Calculated properties

With r2SCAN, we obtain for a (112̄0) slab of CoPt₂Ni (space group R3̄m) (4.0 Å film) an average nearest-neighbour interatomic distance of 2.493 Å, a slab thickness between the outermost nuclei of 2.583 Å and a closest atom–atom distance of 2.317 Å.